Simulation summary

Q: What does r2SCAN give for the Hf 4f core level of HfTe5 (space group Cmcm) (reference: hafnium, in space group 194)?
A: The binding energy from the Fermi level is 15.61 eV, the binding energy shift is 1.41 eV, the initial state part of the shift is 1.19 eV and the screening part of the shift is 0.22 eV.

Q: What does r2SCAN give for the W 4f core level of ZrW2 (space group Fd-3m) (reference: tungsten, in space group 229)?
A: The binding energy from the Fermi level is 30.63 eV, the binding energy shift is -0.77 eV, the initial state part of the shift is -0.68 eV and the screening part of the shift is -0.09 eV.

Q: What does HSE06 give for the Pt 4f7/2 photoelectron line of AgPt2Sr5 (space group I4/mcm, tetragonal)?
A: The binding energy from the Fermi level is 70.04 eV.

Q: What does HSE06 give for the P 2p3/2 photoelectron line of AsPS2Zr2 (space group Imm2, orthorhombic)?
A: The binding energy from the Fermi level is 128.14 eV.

Q: What does r2SCAN+U give for the O 1s photoelectron line of Ag2NiO2 (space group R-3m, rhombohedral)?
A: The binding energy from the Fermi level is 527.97 eV.

Task: estimate the r2SCAN result for the Sr 3d photoelectron line of Ge3RhSr (space group I4mm, tetragonal) (reference: strontium, in space group 225).
Answer: binding energy from the Fermi level 132.82 eV, binding energy shift -1.38 eV, initial state part of the shift -1.72 eV and screening part of the shift 0.34 eV

Task: estimate the r2SCAN result for the Ca 2p core level of Ca4Ir6O19 (space group I23) (reference: calcium, in space group 225).
Answer: binding energy from the Fermi level 345.15 eV, binding energy shift -1.05 eV, initial state part of the shift -3.06 eV and screening part of the shift 2.00 eV

Task: estimate the r2SCAN result for the Pd 3d core level of Pd3S (space group Cmcm) (reference: palladium, in space group 225).
Answer: binding energy from the Fermi level 335.71 eV, binding energy shift 0.63 eV, initial state part of the shift 0.09 eV and screening part of the shift 0.54 eV

Task: estimate the HSE06 result for the Te 3d5/2 photoelectron line of AsTe (space group Fm-3m, cubic).
Answer: binding energy from the Fermi level 570.10 eV

Task: estimate the r2SCAN result for the Sc 2p photoelectron line of CoSc2Si2 (space group C2/m, monoclinic) (reference: scandium, in space group 194).
Answer: binding energy from the Fermi level 398.30 eV, binding energy shift 0.00 eV, initial state part of the shift -0.23 eV and screening part of the shift 0.23 eV

Q: What does r2SCAN+U give for the Ba 3d5/2 photoelectron line of cubic perovskite BaO3V?
A: The binding energy from the Fermi level is 776.98 eV.

Q: What does r2SCAN give for the Ni 2p photoelectron line of Co7NiSi16 (space group Fm-3m, cubic) (reference: NiAl, in space group 221)?
A: The binding energy from the Fermi level is 853.82 eV, the binding energy shift is 1.02 eV, the initial state part of the shift is 0.84 eV and the screening part of the shift is 0.19 eV.

Q: What does r2SCAN give for the Te 3d core level of Hg3CdTe4 (space group P-43m) (reference: NiTe2, in space group 164)?
A: The binding energy from the Fermi level is 572.20 eV, the binding energy shift is -0.42 eV, the initial state part of the shift is -0.82 eV and the screening part of the shift is 0.40 eV.